Task: estimate the OFR2 result for LaCoCuSi$_2$ (P4/nmm, tetragonal).
Answer: average DOS within approximately ±0.4 eV of the Fermi level 0.650 states/eV per atom

Task: estimate the HSEsol result for A15 V$_3$Sn.
Answer: average DOS within approximately ±0.4 eV of the Fermi level 0.898 states/eV per atom